1. Ir4As4TeSe3 [R3]: vdW-DF2 calculated E_g 0.75 eV
2. MgYHgTl [Imm2]: HSE06 calculated E_g 0.00 eV
3. MnAl₃ intermetallic [P4₂/mnm, No. 136]: MVS (remark: doubtful: so small a gap may close between the k-points) calculated E_g 0.04 eV; vs measured: MnAl3 (phase not stated): band gap = 0 eV (metallic, no gap)
4. Zn₃CoTe₄O₁₂ [P-1, No. 2]: HSE06 calculated E_g 4.11 eV
5. Sr3InAlSi2 [Imm2], (010) surface, 9.5 Å film: HSE12 calculated E_g 0.00 eV
6. Nb2Rh [I4/mcm], (101) surface, 8.0 Å film: HISS calculated E_g 0.00 eV
7. Fe₅Pt₅Pd₂ intermetallic [C2/m, No. 12], (100) slab, film thickness 18.1 Å: PBEsol calculated E_g 0.00 eV
8. calcium yttrium copper telluride (CaYCuTe₃) [P2₁/m, No. 11], (010) slab, film thickness 4.2 Å: HSE12s calculated E_g 2.27 eV
9. CrAsTe [P213]: HSE06 calculated E_g 1.20 eV
10. LaY₅Ni₄Au₄ intermetallic [P1, No. 1]: HSE06 calculated E_g 0.00 eV
11. LaRhSn intermetallic [P-62m, No. 189], (10-10) slab, film thickness 12.8 Å: HSE06 calculated E_g 0.00 eV; vs measured: bulk LaRhSn (ZrNiAl type, P-62m): band gap = 0 eV (a metal, no gap)
12. RaSb₂O₆ [P-31m, No. 162]: r2SCAN+D4 calculated E_g 3.62 eV
13. TiTa₂Nb₂ intermetallic [C2/m, No. 12]: HSE06 calculated E_g 0.00 eV
14. CdZn4SSe4 [I-4m2], (100) surface, 6.0 Å film: HSE06 calculated E_g 2.57 eV
15. Mn₃FeZn₂Al₂ intermetallic [Fmmm, No. 69]: r2SCAN-L calculated E_g 0.00 eV
16. SrTeO4 [Pbcn], (001) surface, 7.6 Å film: r2SCAN calculated E_g 2.75 eV
17. Sc4CSn2 [I4/mmm], (001) surface, 22.2 Å film: MS0 calculated E_g 0.00 eV
18. cubic Rb3Bi [Fm-3m], (110) surface, 12.6 Å film: HISS+SOC (remark: doubtful: the gap is so narrow that the bands may be crossed or inverted) calculated E_g 0.03 eV
19. Fe₄Pt₃Co intermetallic [P-1, No. 2]: HSE06 calculated E_g 0.00 eV
20. MnIr₃ intermetallic [Pm-3m, No. 221], (111) slab, film thickness 8.7 Å: HSE06 calculated E_g 0.00 eV
21. Ti3TaNb, (110) film, about 10 Å thick (on the ordered crystal's own axes), with Hf for the outermost Nb: optB86b-vdW calculated E_g 0.00 eV
22. Nb3WMo2 [Imma], (001) surface, 20.3 Å film: SG4 calculated E_g 0.00 eV
23. (010) ordered Mg₀.₅Zn₀.₅Te surface [Pna2₁, No. 33], film thickness 17.7 Å: PBEsol calculated E_g 2.11 eV
24. Mn₂MoWPt₂Ni₂ [Fmmm, No. 69]: PBEsol (remark: doubtful) calculated E_g 0.00 eV
25. Rb₂CdFCl₃ [Immm, No. 71]: LDA calculated E_g 3.10 eV
26. Mg5S3Te2 [Immm]: CAM-B3LYP calculated E_g 3.78 eV
27. lanthanum yttrium copper oxide (LaYCu₂O₄) [P-3m1, No. 164], (11-20) slab, film thickness 9.2 Å: HISS+SOC calculated E_g 3.82 eV
28. (100) HgSn₃SbAs surface [P2₁/m, No. 11], film thickness 8.7 Å: r2SCAN+SOC calculated E_g 0.00 eV
29. Cu3BiSe4 [Pmn21]: LDA calculated E_g 0.00 eV
30. Cu2SnS3 [Fdd2]: HISS calculated E_g 0.97 eV
31. Mn3Fe, (0001) film, about 12 Å thick ({0001} on the underlying hexagonal axes), with Ni for the outermost Fe: PBEsol calculated E_g 0.00 eV
32. Ta3NbNi16Al4 [P-43m]: BEEF-vdW calculated E_g 0.00 eV